Simulation summary

1. manganese rhodium germanide MnRhGe (P-62m, hexagonal): SevenNet-l3i5 (machine-learned potential) formation energy -0.40 eV per atom
2. PbSnZnS3 (I4mm): PBE (remark: doubtful: it includes the strain energy of another functional's geometry) formation energy -0.44 eV per atom